Calculated properties

Formula & Symmetry & Theory & Crystallographic density D$_x$ [g/cm³] & Energy above the lowest-energy combination of other phases [meV/atom] & Cohesive energy (E$_{coh}$) [eV atom⁻¹] & expt. \\
\hline
Ag5(HF2)2F8 & C2/m & r2SCAN & 5.23 & 15 & 2.94 & - \\
monoclinic lithium metavanadate & - & r2SCAN & 3.03 & -4 & 5.48 & density 3.0005 g/cm³ (monoclinic) \\